Task: estimate the r²SCAN result for MoCrAl (I4mm).
Answer: Mo 4d contribution to N(EF) in states per eV per Mo atom 0.28, Cr 3d contribution to N(EF) in states per eV per Cr atom 0.34 and Al 3p contribution to N(EF) in states per eV per Al atom 0.048

Q: What does r²SCAN give for CaPdPt2Si2 (P-3m1, trigonal)?
A: The Ca 3d contribution to N(EF) in states per eV per Ca atom is 0.30, the Pd 4d contribution to N(EF) in states per eV per Pd atom is 0.22, the Pt 5d contribution to N(EF) in states per eV per Pt atom is 0.21 and the Si 3p contribution to N(EF) in states per eV per Si atom is 0.37.

Task: estimate the r2SCAN+rVV10 result for InSn4Se5 (Immm, orthorhombic).
Answer: In 5s contribution to N(EF) in states per eV per In atom 0.43, In 5p contribution to N(EF) in states per eV per In atom 0.096, Sn 5s contribution to N(EF) in states per eV per Sn atom 0.032, Sn 5p contribution to N(EF) in states per eV per Sn atom 0.088 and Se 4p contribution to N(EF) in states per eV per Se atom 0.12

Task: estimate the r²SCAN result for Y9Mg4Ir (P6_3/mmc, hexagonal).
Answer: Y 4d contribution to N(EF) in states per eV per Y atom 0.82 and Ir 5d contribution to N(EF) in states per eV per Ir atom 0.14

Q: What does r²SCAN give for YNiIr2Al4 (R-3m, rhombohedral)?
A: The Y 4d contribution to N(EF) in states per eV per Y atom is 0.72, the Ni 3d contribution to N(EF) in states per eV per Ni atom is 0.57, the Ir 5d contribution to N(EF) in states per eV per Ir atom is 0.52 and the Al 3p contribution to N(EF) in states per eV per Al atom is 0.28.

Q: What does r²SCAN give for Sc3TiPt12 (P4/mmm, tetragonal)?
A: The Sc 3d contribution to N(EF) in states per eV per Sc atom is 0.13, the Ti 3d contribution to N(EF) in states per eV per Ti atom is 0.19 and the Pt 5d contribution to N(EF) in states per eV per Pt atom is 0.67.

Q: What does r2SCAN+rVV10 give for InSn2Se3 (Immm)?
A: The In 5s contribution to N(EF) in states per eV per In atom is 0.39, the In 5p contribution to N(EF) in states per eV per In atom is 0.096, the Sn 5s contribution to N(EF) in states per eV per Sn atom is 0.043, the Sn 5p contribution to N(EF) in states per eV per Sn atom is 0.12 and the Se 4p contribution to N(EF) in states per eV per Se atom is 0.16.

Task: estimate the r²SCAN result for CeMnAl2 (Cmcm, orthorhombic).
Answer: Ce 5d contribution to N(EF) in states per eV per Ce atom 0.19, Ce 4f contribution to N(EF) in states per eV per Ce atom 0.32, Mn 3d contribution to N(EF) in states per eV per Mn atom 0.26 and Al 3p contribution to N(EF) in states per eV per Al atom 0.093

Q: What does r²SCAN give for ZrNiAuIn (F-43m, cubic)?
A: The Zr 4d contribution to N(EF) in states per eV per Zr atom is 0.74, the Ni 3d contribution to N(EF) in states per eV per Ni atom is 0.60, the Au 5d contribution to N(EF) in states per eV per Au atom is 0.12, the In 5s contribution to N(EF) in states per eV per In atom is 0.020 and the In 5p contribution to N(EF) in states per eV per In atom is 0.29.

Q: What does r²SCAN give for Ba2Ru2Si2C (C2/m, monoclinic)?
A: The Ba 5d contribution to N(EF) in states per eV per Ba atom is 0.29, the Ru 4d contribution to N(EF) in states per eV per Ru atom is 0.41, the Si 3p contribution to N(EF) in states per eV per Si atom is 0.25 and the C 2p contribution to N(EF) in states per eV per C atom is 0.14.

Task: estimate the r²SCAN result for LaScSn6 (P4/mmm, tetragonal).
Answer: La 5d contribution to N(EF) in states per eV per La atom 0.50, La 4f contribution to N(EF) in states per eV per La atom 0.21, Sc 3d contribution to N(EF) in states per eV per Sc atom 0.76, Sn 5s contribution to N(EF) in states per eV per Sn atom 0.096 and Sn 5p contribution to N(EF) in states per eV per Sn atom 0.40

Q: What does r²SCAN give for Ag2AuZn2 (C2/m, monoclinic)?
A: The Ag 4d contribution to N(EF) in states per eV per Ag atom is 0.036, the Au 5d contribution to N(EF) in states per eV per Au atom is 0.054 and the Zn 3d contribution to N(EF) in states per eV per Zn atom is 0.005.

Q: What does r²SCAN give for Zr2PtAu3 (P4mm, tetragonal)?
A: The Zr 4d contribution to N(EF) in states per eV per Zr atom is 0.63, the Pt 5d contribution to N(EF) in states per eV per Pt atom is 0.094 and the Au 5d contribution to N(EF) in states per eV per Au atom is 0.046.

Q: What does r²SCAN give for La2Rh4PdGe3 (P-4m2, tetragonal)?
A: The La 5d contribution to N(EF) in states per eV per La atom is 0.45, the La 4f contribution to N(EF) in states per eV per La atom is 0.070, the Rh 4d contribution to N(EF) in states per eV per Rh atom is 0.39, the Pd 4d contribution to N(EF) in states per eV per Pd atom is 0.38, the Ge 4s contribution to N(EF) in states per eV per Ge atom is 0.051 and the Ge 4p contribution to N(EF) in states per eV per Ge atom is 0.32.

Q: What does r²SCAN give for Fe3Al (triiron aluminide) (Pm-3n, cubic)?
A: The Fe 3d contribution to N(EF) in states per eV per Fe atom is 0.51 and the Al 3p contribution to N(EF) in states per eV per Al atom is 0.21.

Task: estimate the r²SCAN result for Y2Pd9Sb3 (C2/c).
Answer: Y 4d contribution to N(EF) in states per eV per Y atom 0.42, Pd 4d contribution to N(EF) in states per eV per Pd atom 0.25, Sb 5s contribution to N(EF) in states per eV per Sb atom 0.049 and Sb 5p contribution to N(EF) in states per eV per Sb atom 0.45

Q: What does r²SCAN give for YNi2Ga2 (I4/mmm, tetragonal)?
A: The Y 4d contribution to N(EF) in states per eV per Y atom is 0.77, the Ni 3d contribution to N(EF) in states per eV per Ni atom is 0.50, the Ga 4s contribution to N(EF) in states per eV per Ga atom is 0.028 and the Ga 4p contribution to N(EF) in states per eV per Ga atom is 0.37.

Task: estimate the r²SCAN result for La2PdIn2 (C2/m).
Answer: La 5d contribution to N(EF) in states per eV per La atom 0.80, La 4f contribution to N(EF) in states per eV per La atom 0.088, Pd 4d contribution to N(EF) in states per eV per Pd atom 0.16, In 5s contribution to N(EF) in states per eV per In atom 0.042 and In 5p contribution to N(EF) in states per eV per In atom 0.54

Q: What does r²SCAN give for HfAsTe (Immm, orthorhombic)?
A: The Hf 5d contribution to N(EF) in states per eV per Hf atom is 0.13, the As 4s contribution to N(EF) in states per eV per As atom is 0.007, the As 4p contribution to N(EF) in states per eV per As atom is 0.086, the Te 5s contribution to N(EF) in states per eV per Te atom is 0.001 and the Te 5p contribution to N(EF) in states per eV per Te atom is 0.13.

Task: estimate the r²SCAN result for V2Ir9Pt (P4/mmm, tetragonal).
Answer: V 3d contribution to N(EF) in states per eV per V atom 0.77, Ir 5d contribution to N(EF) in states per eV per Ir atom 0.66 and Pt 5d contribution to N(EF) in states per eV per Pt atom 0.85

Q: What does r²SCAN give for Sc2Rh3Zn (P-3m1, trigonal)?
A: The Sc 3d contribution to N(EF) in states per eV per Sc atom is 0.21, the Rh 4d contribution to N(EF) in states per eV per Rh atom is 0.15 and the Zn 3d contribution to N(EF) in states per eV per Zn atom is 0.005.

Q: What does r²SCAN give for Ni2NbSb (P6_3/mmc, hexagonal)?
A: The Ni 3d contribution to N(EF) in states per eV per Ni atom is 0.15, the Nb 4d contribution to N(EF) in states per eV per Nb atom is 0.52, the Sb 5s contribution to N(EF) in states per eV per Sb atom is 0.020 and the Sb 5p contribution to N(EF) in states per eV per Sb atom is 0.063.

Q: What does r²SCAN give for Y2NiPdC (P4/mmm, tetragonal)?
A: The Y 4d contribution to N(EF) in states per eV per Y atom is 0.45, the Ni 3d contribution to N(EF) in states per eV per Ni atom is 0.62, the Pd 4d contribution to N(EF) in states per eV per Pd atom is 0.12 and the C 2p contribution to N(EF) in states per eV per C atom is 0.28.

Task: estimate the r²SCAN result for Y5Mg16Cu5 (Cmcm, orthorhombic).
Answer: Y 4d contribution to N(EF) in states per eV per Y atom 1.13 and Cu 3d contribution to N(EF) in states per eV per Cu atom 0.072